DFT results

| Compound | Space group | Case | Functional | Result |
|---|---|---|---|---|
| ZrTi2Se6 | C2/m | sheet, 2 layers | rVV10 | cleaving energy 0.4 J/m^2 |
| La2Fe2CSi2 | C2/m | - | DFT (r2SCAN) | density of states within about 0.4 eV of the Fermi energy 0.488 states/eV per atom; isotropic shear modulus μ (Hill approximation) 57.35 GPa; Hill-averaged Young's modulus 144.5 GPa; polycrystalline Poisson's ratio ν (Hill average) 0.260; polycrystalline longitudinal elastic wave velocity vl 5.380 km s⁻¹; transverse acoustic velocity vT in polycrystalline form 3.063 km s⁻¹ |
| monoclinic Ti3MoS4Se2Te2 | No. 8 | - | r2SCAN+D3(BJ) | cell volume per atom 22 Å³ per atom |
| monoclinic Li2ThTl2S4 | No. 12 | Cl at the S position (next to 1 Li), 1 in 16 | hybrid DFT (HSE06) | calculated widest DOS gap near the Fermi level EF 2.550 eV; calculated energy gap between occupied and unoccupied states 0.000 eV |